Computed values

Cr3Rh7 in C2/m by r²SCAN => magnetization M 0.0 μB per atom
barium strontium iridium oxide Ba2SrIrO6 in C2/m by r2SCAN+rVV10 => calculated band gap 0.7 eV
NiZnSb in F-43m, (110) surface, no spin by r²SCAN => work function 4.7 eV
lutetium bismuth telluride LuBiTe3 in R-3m, (0001) slab by r2SCAN+rVV10 => ionisation energy 6.3 eV
Rb2Sr(SeO3)2 in R-3m by r2SCAN+rVV10 => bulk modulus B 41 GPa
neodymium titanium tin oxide Nd4Ti3SnO14 in R-3m, (10-11) slab by r²SCAN => surface energy per unit area 1.3 J/m2
copper beryllium gallium sulfide CuBe2GaS4 in I-42m, (110) slab by r²SCAN => surface energy per unit area 0.6 J/m2
Hf7SiO16 in P1 by r2SCAN+rVV10 => ρ 9.56 g/cm3, ΔE vs. competing phases 94 meV/atom, cohesive energy per atom 7.73 eV atom⁻¹
intermetallic RhPt2Bi4 in C2/m, (20-1) slab by the study of adsorption in HSE06+D4 (starting from r2SCAN's structures) => ΔE_H* (HSE06+D4) -0.09 eV, ΔE_S* (HSE06+D4) -0.27 eV, ΔE_H* − ΔE_S* at the HSE06-D4 level 0.18 eV
α-cadmium diphosphide, (010) slab by r2SCAN+rVV10 (remark: from the mean of two unlike faces) => semilocal IP 5.45 eV, semi-local DFT electron affinity (EA) 3.86 eV
AgCu2PS4 in Pmn21 by DD-r2SCANH with spin-orbit coupling => calculated band gap 2.5 eV
Zr4N5 in I4/m, (310) surface by r²SCAN => adsorption energy of the undissociated H2 molecule with the r²SCAN meta-GGA -0.14 eV